r²SCAN+rVV10 run on amorphous Si3N4 with 4.3 NH2 and 4.3 NH per 100 Å² of surface, reaction [C2H3O2]* + Mo(C6H6)2 → [C2H3O2]Mo(C6H6)* + C6H6 at a full inhibitor layer of acetic acid (bound by AcOH + NH2* → C2H3O2* + NH3; 4.3 per nm²), 1.16 nm² surface unit cell (remark: not checked against measurements; a structure isn't fully relaxed; from a constrained structure, not a true saddle; its edge-sharing tetrahedra may be unusually reactive; one patch of a glass that a learned potential made; the slab has a lower form; the true top may be higher) finished: E_TS relative to the separated reactants = 0.05 eV
r²SCAN run on wurtzite GaN (space group P63mc), vacancy of Ga, net spin 2 μB at charge -1 and 1 μB at charge -2 (remark: such barriers missed their lab check, and real ones can be far lower) finished: classical barrier to electron trapping by the defect in charge state -1, from configuration-coordinate curves = 0.56 eV, Marcus-theory energy barrier to electron capture, initial charge -1 = 0.33 eV, non-radiative hole-capture barrier by Marcus theory, starting from charge state -2 = 0.80 eV
HSE06 ΔSCF on r²SCAN geometries run on Si2N2O (space group Cmc21), O on N's site, charge +1, atom: N with 3 Si at 1.70 to 1.74 Å, 2.8 Å from the defect (remark: such values missed their lab check) finished: N 1s BE shift vs. pristine crystal = 0.95 eV
B3LYP-D4/C-PCM run on transition state of the second step of aqueous silicon–nitrogen bond cleavage by HF in the silicon nitride model compound Si(NHSiH3)2F–NHSiH3, 3 further explicit waters, etchant at 1 mol/L, associative path; at this point: H transfer finished: Si-N bond distance (bond to the leaving group) = 1.805 Å, imaginary frequency (absolute value) = 506 cm⁻¹
r²SCAN+rVV10 run on aluminum-doped ZrO2 in the polar Pca2_1 phase, Al on 6.25% of cation sites with compensating V_O on 1.56% of O sites, single-domain (111) epitaxial film at 0% in-plane biaxial strain, single Zr30Al2O63 SQS, 1 ∥ long axis, 3 ∥ polarization defined relative to the fluorite phase (remark: not checked against measurements) finished: elastic stiffness coefficient c44 (Voigt notation) = 69 GPa, elastic stiffness coefficient c55 (Voigt notation) = 51 GPa, elastic stiffness coefficient c66 (Voigt notation) = 92 GPa
HSE06 run on rutile (TiO2), Cu dopant on a Ti site (CuTi), charge -2, spin 1/2, about C2h symmetry, nucleus: O with 2 Ti at 1.82 to 1.91 Å and 1 Cu at 2.10 Å, 2.1 Å from the atom with the most spin, mean of 2 alike finished: ¹⁷O principal hyperfine coupling constant (smallest in magnitude) = -10.6 MHz, intermediate-magnitude principal value of the ¹⁷O hyperfine tensor = -11.0 MHz, largest-magnitude principal value of the ¹⁷O hyperfine tensor = -29.8 MHz, core-polarisation term of the isotropic ¹⁷O HFCC = 4.89 MHz
transition-state theory on rev-vdW-DF2//r²SCAN+rVV10 run on bare W(110), MoCl5 adsorbed on a full inhibitor layer of trimethoxy(propyl)silane (bound by Si(nPr)(OMe)3 → SiC5H13O2* + CH2O* + ½ H2; 2.0 per nm²), 1.48 nm² cell, gas at 10 Pa (remark: not checked against measurements; the reference layer relaxed to a lower form; with estimated vibrations) finished: log₁₀ of the equilibrium fractional surface coverage of the undissociated molecule at 400 °C, reactions excluded = 0.0
transition-state theory on optB88-vdW//r²SCAN+rVV10 run on amorphous InGaZnO4 with 6.9 OH per nm², reaction [C6H6N]* + HfCl4 → Cl* + [C6H6N]HfCl3 at a full inhibitor layer of aniline (bound by aniline + OH* → C6H6N* + H2O; 4.3 per nm²), 1.16 nm² cell, gas at 10 Pa (remark: not checked against measurements; one patch of a glass that a learned potential made; the slab has a lower form; with estimated vibrations) finished: activation energy for reaction out of the adsorbed state from the Arrhenius equation at 250 °C = 1.14 eV, log10 of the rate constant from the adsorbed state in s⁻¹ at 250 °C = 0.5, log10 of the reverse rate constant in s⁻¹ at 250 °C = 10.9, log10 of the reaction probability at 250 °C = -10.6
PBEsol (partly with r²SCAN force constants) + T-matrix and Boltzmann transport run on alpha-Al2O3 (space group R-3c, No. 167), As dopant on an Al site (AsAl), neutral defects, 1 × 10²⁰ cm⁻³, directionally averaged (remark: the same calculation in r2SCAN missed its lab check) finished: phononic thermal conductivity k_ph at 200 K = 46.0 W m⁻¹ K⁻¹, phononic thermal conductivity k_ph at 400 K = 20.7 W m⁻¹ K⁻¹, phononic thermal conductivity k_ph at 600 K = 14.0 W m⁻¹ K⁻¹
PW6B95-D3(BJ)//ωB97X-D3(BJ) run on reaction AlH(CH3)2(g) + SiH4(g) → AlH(SiH3)(CH3)(g) + CH4(g) (remark: not checked against measurements) finished: singlet TS enthalpy relative to isolated reactants (T = 298 K) = 119.9 kJ mol⁻¹
r²SCAN+rVV10 run on acetic acid adsorbed on bare Si0.5Ge0.5(100), with buckled dimers (p(2×2)), coverage 0.82 per nm², intact (remark: one random arrangement of the alloy) finished: net charge of the adsorbed species by Bader partitioning = -0.17 e, vacuum-level change caused by the adsorbate = -0.94 eV
rev-vdW-DF2 run on Co(CH3CH(CH3)NC(CH3)NC(CH3)CH3)* on Co/Si-terminated CoSi(100) (remark: this method missed its lab check) finished: ΔE_form (ref. Co(s), CH4(g), NH3(g), H2(g)) = 5.82 eV
r²SCAN+rVV10 run on free-standing ZrO2 slab (parent phase: monoclinic P21/c, orientation: (001), cation layers: 6), equilibrium in-plane lattice, per-area values based on the as-cut area, adsorbate-free (remark: not checked against measurements; the film left that phase as it relaxed, and what it became depends on the search) finished: lower principal in-plane strain from the bulk's lattice (positive if tensile) = -7.40 %, higher principal in-plane strain from the bulk's lattice (positive if tensile) = 5.96 %, energy gained by relaxing the in-plane lattice = 135.9 meV per cation
ωB97M-V//PBE0-D3(BJ) run on gas-phase reaction Ru(EtCp)Me(CO)2 + SiH4 → Ru(EtCp)H(CO)2 + SiH3Me (remark: not checked against measurements; oxidative addition wasn't searched) finished: ΔH‡ (298 K), one step, relative to separated reactants = 223.2 kJ mol⁻¹, single-step Gibbs energy of the transition state relative to separated reactants at 298 K and 1 bar = 265 kJ mol⁻¹, single-step Gibbs energy of the transition state relative to separated reactants at 500 K and 1 bar = 296 kJ mol⁻¹, single-step Gibbs energy of the transition state relative to separated reactants at 700 K and 1 bar = 327 kJ mol⁻¹
binary-encounter-Bethe (BEB) theory on Hartree-Fock orbitals with an ωB97M-V threshold run on gaseous Me2SO, name: dimethyl sulfoxide finished: maximum total EI cross section = 10.1 Å²
r²SCAN run on amorphous In-Ga oxide (In:Ga = 1:2), O atom (bonded to 3 Ga; to 2 In and 2 Ga without the defect; 2.80 Å from the defect) at interstitial H (charge -1; as a hydroxyl; nearest metals Ga at 2.5 Å, In at 2.6 Å, Ga at 2.7 Å, In at 2.7 Å and In at 3.5 Å) (remark: such values missed their lab check; a learned potential made the glass; metals trap two of the electrons, and in HSE06 such forms are almost never as stable as charge +1; includes a lasting rearrangement of the glass) finished: C_Q (e²qQ/h) of ¹⁷O = 4.93 MHz, asymmetry parameter of the nuclear quadrupole interaction = 0.31